First-principles data

According to r2SCAN+rVV10, the reaction O-H* + MoF6 → O-MoF5* + HF at a full inhibitor layer of bis(dimethylamino)dimethylsilane (bound by SiMe2(NMe2)2 + H* → SiC4H12N* + C2H7N; 1.8 per nm²) on amorphous Al2O3 with 7.2 OH per 100 Å² of surface (1.11 nm² cell) (remark: not checked against measurements; one patch of a glass that a learned potential made; the slab has a lower form; the top may be a constrained point on the way into the layer) has a transition-state energy relative to the separated reactants of -0.20 eV and an inhibitor-induced shift in transition-state energy (inhibited minus uninhibited surface, each at its best site) of 1.05 eV. At the LAK ΔSCF on r2SCAN geometries level, an O atom (neighbours Zn at 1.99 Å (which has 3 O), Zn at 2.00 Å (4 O), Zn at 2.01 Å (5 O), In at 2.27 Å (5 O); 2.97 Å from the defect) at an O vacancy holding one H (charge -1; as H on metal; the missing O was bonded to 1 In, 1 Ga and 1 Zn; nearest metals Ga at 1.9 Å, Zn at 1.9 Å, In at 2.2 Å, In at 3.5 Å and Ga at 3.5 Å) in a-InGaZnO (In:Ga:Zn = 2:1:2) (remark: not checked against measurements; a learned potential made the glass; it may ionize in a larger cell; metals trap two of the electrons, and in HSE06 such forms are almost never as stable as charge +1; without the cell's charged background, about 0.2 eV higher per unit of positive charge) shows a core-electron binding energy shift ΔCEBE of O 1s from the O mean in the defect-free film of -0.16 eV. At the RPBE//r2SCAN+rVV10 level, the reaction AlCl2* → AlCl* + Cl* (decomposition of an adsorbed fragment; the group's Cl moves to a surface Si atom that is two bonds from its site, and its Al atom bonds to a surface Si atom that is three or more bonds from its site) at the two atoms of one dimer (Si-AlCl2 and Si-Cl) on otherwise clean silicon (001)-(2×1) surface (2.36 nm² cell) (remark: r2SCAN+rVV10 missed its lab check on barriers; the saddle may be that of another motion; the surface rearranged as it relaxed) shows an E_a from an intermediate of 0.31 eV, a reverse barrier relative to an intermediate state of 0.31 eV and a max(E_j − E_i) over all states i and later states j of the reaction path of 0.40 eV. At the r2SCAN+rVV10//rev-vdW-DF2 level, H(ads) on Rh(211) precovered with C5H5 at 2.2 groups/nm² (1.78 nm² cell) (remark: the same calculation in rev-vdW-DF2 missed its lab check on clean surfaces; the slab's lower magnetic state isn't used; the clean surface's cell may differ in width) shows a change in adsorption energy relative to the clean surface (positive = weaker binding) of 0.08 eV.